[r²SCAN] ZnHg2Be3Se6 (No. 156): directional harmonic mean hole mass ⟨1/mh*⟩⁻¹ = 0.280 m0
[r2SCAN+D3(BJ)] AlHgSCl (No. 156): directional harmonic mean hole mass ⟨1/mh*⟩⁻¹ = 0.615 m0
[PBEsol+D3(BJ)] CsHI2 (I4/mcm): directional harmonic mean hole mass ⟨1/mh*⟩⁻¹ = 0.724 m0
[r2SCAN+rVV10] Cd4MgSe2Te3 (No. 160): directional harmonic mean hole mass ⟨1/mh*⟩⁻¹ = 0.298 m0
[PBEsol] HfSiC2 (P63mc): directional harmonic mean hole mass ⟨1/mh*⟩⁻¹ = 0.395 m0, modulus of rigidity (Hill average) = 55.20 GPa, E_Hill = 149.5 GPa, elastic modulus C11 = 287.2 GPa, elastic modulus C12 = 99.52 GPa
[r²SCAN] Ca4AsSbO (I4mm): directional harmonic mean hole mass ⟨1/mh*⟩⁻¹ = 0.340 m0
[AM05] BeCaSbH (No. 156): directional harmonic mean hole mass ⟨1/mh*⟩⁻¹ = 0.535 m0
[r²SCAN] Zn2MgSe3 (No. 119): directional harmonic mean hole mass ⟨1/mh*⟩⁻¹ = 0.370 m0
[vdW-DF2] GaAl2BN4 (I-42m): directional harmonic mean hole mass ⟨1/mh*⟩⁻¹ = 0.621 m0
[SCAN] SnRhMnTi (No. 216) (remark: doubtful: the gap is so narrow that the bands may be inverted): directional harmonic mean hole mass ⟨1/mh*⟩⁻¹ = 0.371 m0
[AM05] Mg2Ag2Sr3P4 (No. 164): directional harmonic mean hole mass ⟨1/mh*⟩⁻¹ = 0.148 m0
[PBEsol] Y2O2ClI (No. 99) (remark: doubtful): directional harmonic mean hole mass ⟨1/mh*⟩⁻¹ = 0.682 m0